DFT results

Ga$_2$Ru in Fddd, biaxially strained by +2.25% in the (001) plane, cell otherwise fixed by DFT-HSE06 => computed direct band gap 1.463 eV
NbW3 in Immm by DFT-r2SCAN => λ$_e$-ph 0.175, electronic mean free path at T = 300 K 26.26 nm
Cd$_3$SnSe$_2$Te$_2$ in R3m, cell parameters taken from SnGe$_3$Se$_2$Te$_2$ by DFT-HSE06 => computed energy band gap 0.00 eV
TiZrSr$_2$O$_6$ in Pm by MACE-MPA-0 (machine-learned potential) => bulk modulus B$_0$ 62 GPa
ordered Cs$_{0.4}$Li$_{0.6}$At in C2/m, biaxially strained by +2.4% in the (100) plane by optB88-vdW => cell volume per atom 43.4 Å³/atom
PbCa$_3$Te$_2$Br$_4$ in Pm by DFT-r2SCAN (remark: doubtful: it includes the strain energy of another functional's geometry) => energy relative to the composition-weighted average of Pb$_2$TeBr$_2$ and Ca$_2$TeBr$_2$ in their R$\bar{3}$m forms -0.672 meV atom⁻¹
TiS in Cmcm by DFT-PBEsol => E$_f$ -1.61 eV/atom; vs experiment: TiS (NiAs type, P63/mmc): formation enthalpy = -271.96 kJ/mol (298 K)
Sc$_5$N$_4$ in R$\bar{3}$m by optB88-vdW => computed energy band gap 0.00 eV